Calculated properties

Calculations on an O atom (bonded to 3 In and 1 Ga; 2.97 Å from the defect) at an O vacancy (charge 0; the missing O was bonded to 3 In and 1 Zn; nearest metals In at 1.3 Å, In at 2.1 Å, Zn at 2.2 Å, In at 2.9 Å and Ga at 3.0 Å) in amorphous InGaZnO4 with r2SCAN (remark: such values missed their lab check; a learned potential made the glass) yield a quadrupole coupling C_Q of ¹⁷O of 3.21 MHz and a field-gradient asymmetry η of 0.84.